First-principles data

crystal  symmetry  case  theory  remark  result
LiAlS2  P3m1  neutral Al vacancy, 36-atom cell  HSEsol  -  computed maximum bandgap in the neighbourhood of the Fermi energy 1.575 eV; computed HOMO-LUMO gap 1.413 eV; total spin moment ms of the cell 1 Bohr magnetons; largest on-site spin moment 0.349 Bohr magnetons
tetragonal Fe-Pt-Ni compound Fe₆PtNi  P4/mmm, No. 123  neutral platinum-on-nickel antisite (Pt_Ni), relative to the pure elements, supercell of 32 atoms  DFT-PBEsol  -  E_f -0.17 eV
monoclinic molybdenum rhenium selenide MoReSe₄  Cm, No. 8  -  rev-vdW-DF2  doubtful: it includes the strain energy of another functional's geometry  ΔEf -0.36 eV/atom
C15 NaPt2  Fd-3m  Sr substituting for Na, 1 in 8  SevenNet-l3i5 (machine-learned potential)  -  substitution energy -1.98 eV
TiW2  C2/m  (100) surface, 7.8 Å film  DFT (r2SCAN)  -  work function Φ 3.70 eV
orthorhombic ordered Ga₀.₅Al₀.₅As  Pmn2₁, No. 31  (100) facet, 4.0-Å-thick slab  DFT-PBEsol  -  surface energy per unit area 0.62 J/m2
MgCdF4  Cmmm  neutral Mg vacancy, under +1.5% of biaxial strain in the (010) plane ({110} on the underlying tetragonal axes), 24-atom cell  PBE+D3  -  total spin moment ms of the cell 0.000 Bohr magnetons; largest on-site spin moment 0.000 Bohr magnetons
orthorhombic ordered Sc₀.₅In₀.₂₅Al₀.₂₅N  Pmmm, No. 47  -  MACE-MPA-0 (machine-learned potential)  -  GH 127.3 GPa; Young's modulus (Voigt–Reuss–Hill average) 315.8 GPa; maximum zone-centre vibrational frequency of the computational cell 577.2 cm-1